Formula  Symmetry  System  Theory  Remark  Result  measured
ZrNi₂In₅  I4/mmm  (100) face, d_slab = 8.6 Å  HSE06 hybrid DFT  -  computed band gap 0.00 eV  -
NiAg₂Cu₄  I4mm  (100) face, d_slab = 4.1 Å  r2SCAN meta-GGA  doubtful: the cells may differ in a second way, such as a distortion that only some of them made, so their differences needn't come from the stated change  work function 4.22 eV  -
Y3NiCu2Al3  P31m  neutral Al vacancy, 27-atom cell  v2-sregTM  -  DOS within ~0.4 eV of E_F 0.730 states/eV per atom  -
Au₃SnSb₂  I4/mmm  -  HSE06 hybrid DFT  -  DOS within ~0.4 eV of E_F 0.365 states/eV per atom  -
LuScMn₄C₄  F222  -  HSE06 hybrid DFT  -  enthalpy of formation 0.38 eV/atom  -
LiYPo₂  R3̄m  -  HSE06 hybrid DFT  -  computed band gap 1.34 eV  -
La₈GeSe₄S₃  R3̄m  neutral Ge interstitial (Geᵢ), calculated in a cell of 32 atoms  DFT (PBEsol)  -  DOS within ~0.4 eV of E_F 0.480 states/eV per atom  -
K2NiF4-type K₂CoF₄  -  -  HSE06 hybrid DFT  -  net magnetic moment μ 0.43 μ_B/atom  -
Cs₂NiCl₅  I4mm  (100) face, d_slab = 10.8 Å  DFT (PBEsol)  -  electron affinity 5.56 eV  -
Zr₃NiCu₂Al₃  P6̄2m  (101̄0) face, d_slab = 5.6 Å  BEEF-vdW  -  DOS within ~0.2 eV of E_F 1.036 states/eV per atom  -
Ca2Ir2GaAl  C2/c  (001) surface, 4.2 Å film  BLYP  doubtful: it includes the strain energy of another functional's geometry  specific surface energy 0.85 J/m²  -
La2Zr3Zn2  R3m  -  DFT (PBEsol)  -  B_0 66 GPa  -
Bi₃SbS₂Se₂Te₂  Pm  -  rev-vdW-DF2  -  mean atomic volume 29.7 Å³ per atom  -
InGa₃As₄  Pmm2  neutral Cu interstitial (Cuᵢ), calculated in a cell of 32 atoms  HSE06 hybrid DFT  -  computed max. energy gap near E_F 0.834 eV; computed E_LUMO − E_HOMO 0.000 eV  In0.25Ga0.75As (alloy, F-43m): band gap 1.18 eV (film, strained on GaAs, optical measurement)
MgLa₂YO  P4/mmm  neutral Mg antisite on the La site (MgLa), 30-atom cell, μ_i = μ_i(pure element)  DFT (PBEsol)  -  defect formation enthalpy ΔH_f 1.03 eV  -
CaAg₂Ga  Pnma  (100) face, d_slab = 3.9 Å  DFT (PBEsol)  doubtful  DOS within ~0.2 eV of E_F 0.533 states/eV per atom  -
HfZrCS  R3m  -  DFT (PBEsol)  -  elastic constant C33 350.2 GPa; elastic constant C44 154.6 GPa; Poisson's ratio from the Hill-averaged bulk and shear moduli 0.211; longitudinal acoustic velocity (polycrystalline average) 6.398 km s⁻¹; shear sound speed (polycrystalline) 3.873 km s⁻¹; Debye temperature from elastic constants 519.8 K  -
Ta₅Rh₄Pd  P4/mmm  -  DFT (PBEsol)  -  computed band gap 0.00 eV  -
TiTaW₂  F4̄3m  (110) face, d_slab = 6.7 Å  AM05  -  computed band gap 0.00 eV  -
MgZn₂Cd₃S₂Se₄  Cm  -  HSE06 hybrid DFT  -  computed band gap 2.16 eV  -
B3PAsSb  Cm  (010) surface, 6.8 Å film  HSE06 hybrid DFT  -  computed band gap 1.30 eV  -
Cu5Ge  C2/m  (100) surface, 11.4 Å film  DFT (PBEsol)  -  specific surface energy 1.65 J/m²  -
Rb₃NaBe₂F₈  P3̄m1  Li atom occupying a Be lattice site (LiBe), 25% Li substitution  r2SCAN meta-GGA  -  total spin magnetic moment of the cell 1 Bohr magnetons; largest local spin magnetic moment μ_spin 0.258 Bohr magnetons  -
SrMn₂C₂  I4/mmm  (100) face, d_slab = 5.3 Å  optB88-vdW  doubtful: it includes the strain energy of another functional's geometry  specific surface energy 2.00 J/m²  -